DFT results

When a (2 0 1) slab of Y₂Cu₂In in P4/mbm (Cu termination above Y) is calculated with r2SCAN, the γ_surf is 1.14 J m-2.

We ran r2SCAN on a (1 1 0) slab of BaAl₄O₇ in C2/c (AlO termination above O) and found that its γ_surf is 1.42 J m-2.

We ran r2SCAN on a (10-11) slab of Zr₅AlPb₃ in P6₃/mcm (half a layer of Zr₂Al termination above Pb) and found that its γ_surf is 1.60 J m-2.

When the (110) surface of Pt6B in C2/c (ending in Pt over B, Pt and Pt) is calculated with r2SCAN, the γ_surf is 1.87 J m-2.

We ran r2SCAN on a (0 1 0) slab of Mg₃WN₄ in Pmn2₁ (Mg₂N₂ termination above MgWN) and found that its γ_surf is 1.23 J m-2.

When a (0 1 0) slab of La₃Ni₄Ga₂ in C2/m (La₃Ni₄Ga₂ termination above La₃Ni₄Ga₂) is calculated with r2SCAN, the γ_surf is 1.23 J m-2.

When the (101) surface of Zn2MoO4(TeO3) in P21 (ending in Zn over O) is calculated with r2SCAN, the γ_surf is 0.61 J m-2.

We ran r2SCAN on a (1 3 1) slab of TaV₄B₆ in Cmmm (B termination above VB₂) and found that its γ_surf is 3.06 J m-2.

When a (0 1 0) slab of Ca₃Ag₄In₂ in C2/m (Ca₃Ag₄In₂ termination above Ca₃Ag₄In₂) is calculated with r2SCAN, the γ_surf is 0.80 J m-2.

We ran r2SCAN on a (1 1 0) slab of antiperovskite Ni₃InN (half a layer of Ni termination above NiInN) and found that its γ_surf is 1.57 J m-2.

We ran r2SCAN on a (11-20) slab of Ni2In-type Zr₂Al (Zr₂Al termination above Zr₂Al) and found that its γ_surf is 1.79 J m-2.

When a (0 1 0) slab of Sr₂MgBiSb in Cmc2₁ (Sr termination above Sb) is calculated with r2SCAN+rVV10, the γ_surf is 0.74 J m-2.

When a (10-110) slab of Hf₄NbC₅ in R-3m (Hf₄NbC₅ termination above Hf₄NbC₅) is calculated with r2SCAN, the γ_surf is 1.74 J m-2.

When a (10-10) slab of Cs₂NaC₆N₉ in P6₃/m (N termination above Cs₂C₂N₂) is calculated with r2SCAN, the γ_surf is 0.14 J m-2.

When a (1 1 1) slab of LaAuOSe in Cmme (half a layer of Au termination above Se) is calculated with r2SCAN, the γ_surf is 0.66 J m-2.

When a (01-12) slab of LaY₂Cu₂Al₇ in R-3m (CuAl₂ termination above Y) is calculated with r2SCAN, the γ_surf is 1.41 J m-2.

When the (010) surface of NbCo2B in P21/c (ending in 2 Co over NbB) is calculated with r2SCAN, the γ_surf is 3.20 J m-2.

We ran r2SCAN on the (100) surface of BaPtP in P213 (ending in BaPt over P) and found that its γ_surf is 0.81 J m-2.

We ran r2SCAN on a (1 1 0) slab of SrLaGa₃ in Cmcm (La termination above Sr) and found that its γ_surf is 1.06 J m-2.

We ran r2SCAN on a (1 0 0) slab of LiNb₁₃O₃₃ in C2/m (half a layer of O termination above Nb, O, half a layer of O, NbO, O, half a layer of O and NbO₂) and found that its γ_surf is 1.01 J m-2.

We ran r2SCAN+U on the (10-14) surface of Ba2NiTeO6 in R-3m (ending in half a plane of Ba over O) and found that its γ_surf is 1.14 J m-2.

We ran r2SCAN on a (0 0 1) slab of SrPdGa₃ in Cmcm (half a layer of Ga termination above SrPdGa) and found that its γ_surf is 1.05 J m-2.

We ran r2SCAN on the (011) surface of Sc2ZrN3 in Immm (ending in half a plane of Zr over N) and found that its γ_surf is 2.68 J m-2.

When a (0 0 1) slab of YMg₅Rh in Cmcm (half a layer of Mg termination above Mg and Mg) is calculated with r2SCAN, the γ_surf is 0.96 J m-2.

When a (0 0 1) slab of SrSi₆ in Cmcm (half a layer of Sr termination above Si) is calculated with r2SCAN, the γ_surf is 0.71 J m-2.

We ran r2SCAN+U on a (1 0 0) slab of Sr₂Mn₂SnO₈ in C2/m (Sr termination above 4 O) and found that its γ_surf is 1.03 J m-2.

When a (10-11) slab of BaPb₂(CO₃)₂F₂ in R-3m (Pb termination above O (out of 3 O), F, C, 2 O (out of 3 O) and Ba) is calculated with r2SCAN+rVV10, the γ_surf is 0.62 J m-2.

When the (100) surface of LaNiCuSi2 in P4/nmm (ending in LaNiCuSi2 over LaNiCuSi2) is calculated with r2SCAN, the γ_surf is 1.53 J m-2.

We ran r2SCAN on a (1 1 4) slab of Ba₃Au₄Ga₄ in Immm (Au termination above Au and BaGa) and found that its γ_surf is 0.60 J m-2.

We ran r2SCAN on a (1 0 -2) slab of cesium sulfamate in P2₁/c (half a layer of H termination above N, half a layer of H and O) and found that its γ_surf is 0.12 J m-2.

We ran r2SCAN+rVV10 on a (0 1 0) slab of Sr₄Te₃Se in P2/c (Sr₂Te₂ termination above Sr₂TeSe) and found that its γ_surf is 0.75 J m-2.

When a (1 0 2) slab of Al₄CON₂ in I-42m (Al₄CON₂ termination above Al₄CON₂) is calculated with r2SCAN, the γ_surf is 2.35 J m-2.